HgBr2 (Cmc21), at 3 GPa by rev-vdW-DF2 → softest optical mode frequency at q = 0 (negative if unstable) 25.52 cm^-1